DFT results

PET-MAD-S 1.6 (machine-learned potential) gives GaS (Fm-3m, #225) (lattice fixed to that of GaSe) a bulk modulus of 31 GPa. In the lab, unstrained GaS (P63/mmc) shows a bulk modulus of 37 GPa.
DFT-PBEsol gives PdHgIn4 (Fd-3m) an average volume per atom of 23.8 A^3/atom.
PET-OMat-S (machine-learned potential) gives PbSi4C7 (Amm2, #38) (remark: doubtful: it includes the strain energy of another functional's geometry) a formation energy from the elements of 1.08 eV/atom.
DFT-r2SCAN gives Mg4RbAs3 (P4/mmm, #123) a calculated band-gap energy of 1.48 eV.